When W at the Σ9 (114)[1-10] symmetric tilt grain boundary in bcc Mo (substituting for Mo, 4.75 solute atoms per nm²) is calculated with PBEsol + Landauer transport (remark: the same calculation in r2SCAN missed its lab check on pure metals' clean boundaries; the solute hardly binds there; the solute's site lies off the boundary plane; may not be converged), the impurity-induced excess boundary resistance (resistance × area) is 0.027 fΩ m², the area-normalized resistance is 0.866 fΩ m², the mean probability of electron backscattering at the interface is 52.3 % and the areal Landauer conductance is 0.6042 ×10¹⁵ S/m².

When Sn on Hf's site in monoclinic HfO2 (P21/c) (in its lowest form at each charge) is calculated with DD-r2SCAN (remark: not checked against measurements), the ε(0/2-) − Ev is 5.22 eV, the rate of change with pressure of ET − EV for the (0/-2) level is 53 meV/GPa and the rate of change with pressure of EC − ET for the (0/-2) level is -45 meV/GPa.

We ran r2SCAN+rVV10 on wurtzite GaN alloyed with Sc at 8.33% of the cation sites ((0001) film, 0% biaxial strain, one Ga44Sc4N48 SQS) and found that its effective CN of Ga is 4.0, its mean interatomic distance from Ga to its bonded neighbors is 1.948 Å, its effective CN of Sc is 4.0, its mean interatomic distance from Sc to its bonded neighbors is 2.063 Å, its effective CN of N is 4.0 and its mean interatomic distance from N to its bonded neighbors is 1.955 Å.

When interstitial Cl in Mo3Al (Pm-3n, no. 223) (in equilibrium with Cl2 at 1 bar, compound phases excluded) is calculated with r2SCAN+rVV10 on rescaled r2SCAN geometries (remark: not checked against measurements), the log₁₀ solubility of Cl (Cl/host atomic ratio) at 100 °C is -90.4, the log₁₀ solubility of Cl (Cl/host atomic ratio) at 400 °C is -52.3 and the log₁₀ solubility of Cl (Cl/host atomic ratio) at 800 °C is -34.6.

We ran r2SCAN + T-matrix and Boltzmann transport on a substitutional Mo impurity at the Al site in α-Al2O3 (charge q = 0, 2S = 3, n_def = 1×10²⁰ cm⁻³, direction-averaged) (remark: this method missed its lab check; leaves out scattering by the defect's spin or reorientation) and found that its kL (T = 300 K, boundary scattering length 20 nm) is 11.2 W/(m K), its kL (T = 300 K, boundary scattering length 100 nm) is 17.4 W/(m K) and its kL (T = 300 K, boundary scattering length 1000 nm) is 25.3 W/(m K).

We ran transition-state theory on HSE06-D3(BJ)//r2SCAN+rVV10 on tricarbonyl(trimethylenemethane)ruthenium adsorbed on a full inhibitor layer of acetic acid (bound by AcOH + NH2* → C2H3O2* + NH3; 4.3 per nm²) on a-Si3N4 with 4.3 NH2/nm² and 4.3 NH/nm² (1.16 nm² supercell) (remark: not checked against measurements; one patch of a glass that a learned potential made; the slab has a lower form; with estimated vibrations) and found that its molecular desorption activation energy from the local Arrhenius slope at 250 °C is 0.56 eV, its base-10 logarithm of the rate constant for desorption of the intact molecule in s⁻¹ at 150 °C is 10.9, its base-10 logarithm of the rate constant for desorption of the intact molecule in s⁻¹ at 250 °C is 12.2 and its base-10 logarithm of the rate constant for desorption of the intact molecule in s⁻¹ at 350 °C is 13.0.

When one iridium atom on an unsupported 1T-phase HfSe2 monolayer with one selenium vacancy on the upper side is calculated with RPBE on r2SCAN+rVV10 geometries (remark: not checked against measurements; may not be converged; leaving the opening costs more), the activation energy for passing through the sheet from above, starting from the landing site is 1.89 eV and the through-sheet diffusion barrier from below, starting at the landing site is 1.22 eV.

When the reaction SiCl2* → SiCl* + Cl* (decomposition of an adsorbed fragment; the group's Cl moves to a surface Ge atom that is two bonds from its site) bridging the two atoms of one dimer (Ge and Ge) on Ge monolayer on Si(001)-(2×1), bare except at the reaction site (2.36 nm² surface cell) is calculated with rev-vdW-DF2//r2SCAN+rVV10 (remark: r2SCAN+rVV10 missed its lab check on barriers), the activation barrier is 0.70 eV and the Ea,rev is 0.43 eV.